Q: What does r²SCAN give for Ru_Al⁰ in B2 ruthenium monoaluminide (Pm-3m) (32-atom simulation cell)?
A: The density of states within about 0.4 eV of the Fermi level is 0.779 states/eV per atom.

Task: estimate the PBEsol result for C_Se in hafnium silicon selenide (HfSiSe) (P4/nmm) ((001)-oriented, in-plane biaxial strain of -1%, 1 of 16 sites doped).
Answer: lattice constant a 3.552 Å, lattice constant c 8.264 Å, mean distance from the doped site to its 4 nearest neighbours 2.325 Å and change in volume per atom -0.618 %